Calculated properties

1. a-HfO₂/ML-MoS₂, O atom (bonded to 2 Hf at 2.15 to 2.16 Å with an angle of 132°; 3.1 Å from the defect's centre; 2.1 Å into the amorphous HfO2 from the interface) at an O dangling bond (backed by three Hf) (charge 0; spin moment 1 μB; 2.0 Å into the amorphous HfO2 from the interface) in a stack: HSE06 on HSE06+D3(BJ) geometries (remark: one small model of the interface; the carrier is trapped on other atoms nearby) ground-state O partial charge from intrinsic atomic orbitals -0.47 e
2. amorphous Al₂O₃ on an amorphous InGaZnO₄ substrate, O atom (bonded to 2 Al at 1.70 to 1.71 Å with an angle of 143°; 2.8 Å from the defect's centre; 2.1 Å into the amorphous Al2O3 from the interface) at an O vacancy with added N (charge 0; spin moment 1 μB; 1.4 Å into the amorphous Al2O3 from the interface) in a stack: HSE (remark: one small model of the interface) ground-state O partial charge from intrinsic atomic orbitals -0.94 e
3. amorphous Al2O3 on amorphous SiO2, O atom (bonded to 3 Al at 1.78 to 1.83 Å; 2.5 Å from the defect's centre; 0.6 Å into the amorphous Al2O3 from the interface) at interstitial H (charge -1; 1.4 Å into the amorphous SiO2 from the interface) in a stack: HSE (remark: one small model of the interface) ground-state O partial charge from intrinsic atomic orbitals -0.92 e
4. (001)Si/SiO₂ structure, O atom (bonded to 1 H at 0.97 Å and 1 Si at 1.61 Å with an angle of 117°; 3.5 Å from the defect's centre; 4.0 Å into the amorphous SiO2 from the interface) at a Si dangling bond (backed by three O) with added S (charge 0; spin moment 1 μB; 2.9 Å into the amorphous SiO2 from the interface) in a stack: HSE (remark: one small model of the interface) ground-state O partial charge from intrinsic atomic orbitals -0.85 e